DFT results

PBEsol + dilute-defect thermodynamics run on Al-Ca compound Al4Ca (I4/mmm), Al excess of 0.2 at.% (remark: the same calculation in r2SCAN missed its lab check on diffusion in compounds; a lower path may exist) finished: effective activation energy at 300 °C of diffusion by the Ca interstitial, formation plus migration (along c) = 5.21 eV